Calculated properties

According to r2SCAN+rVV10, Sn2PbGeTe4 [#10] has an enthalpy of formation of -0.2 eV/atom.
At the r²SCAN level, Li15Si4 [#220] shows a DOS at EF of 0.33 per eV per atom.